Ta2Nb2C3 (tantalum niobium carbide) (space group C2/m)
functional: r2SCAN
E_f: -0.7 eV/atom

Zn2Mn2Nb2O9 (space group P-3c1)
functional: r2SCAN
net spin moment: 0.0 μB/atom

Mn3Fe intermetallic (space group Immm), (112) surface, slab: large
functional: r2SCAN
r²SCAN ΔE_ads(C): 1.89 eV
r²SCAN ΔE_ads(O): -1.40 eV
difference in adsorption energies (C minus O) at the r²SCAN level: 3.29 eV

NbP (niobium phosphide) (space group I41md)
functional: r2SCAN
ρ: 6.44 g cm⁻³
decomposition energy ΔE_d (compound minus competing phases): -166 meV atom⁻¹
cohesive energy: 6.02 eV/atom
electronic DOS g(E_F): 0.05 per eV per atom
experiment: density = 6.5 g/cm³ (tetragonal, 298 K)

HfTaC2 (space group R-3m), (01-18) surface
functional: r2SCAN
surface energy γ: 1.8 J m⁻²

wurtzstannite Cu2CdGeS4
functional: r²SCAN, with the LDA for the positron
defect-free positron lifetime τ_bulk: 203 ps

SrMg2N2 (strontium magnesium nitride) (space group P-3m1)
functional: the study of doping limits (r²SCAN, against HSE06's band edges)
n-type doping limit (E_CBM − E_F): 0.21 eV
p-type dopability limit above the valence band edge: 0.43 eV
higher of the two doping limits, each measured into the gap from its band edge: 0.43 eV

Y2(CN2)3(01-12) slab (space group R-3c)
functional: HSE06, as a correction to r²SCAN
HSE06 electron affinity: 1.87 eV
HSE06 E_vac − E_VBM at the most stable surface: 7.12 eV

Cd4TeSe3 (space group I-42m), carriers: holes
functional: HSE06 with spin-orbit coupling where it matters, averaged at 300 K, over all directions
HSE06 mean hole effective mass m_h*: 0.69 m_0

ReBe4Cd3Sn8P16 (space group I-4)
functional: r2SCAN
cell volume per atom: 22 Å³/atom

TiNbIr2 intermetallic (space group P4/mmm), (102) surface
functional: RPBE
E_ad of H using RPBE: -0.598 eV

KCdZn2(BO3)2F (space group P-31c)
functional: r2SCAN
net spin moment: 0.0 μB/atom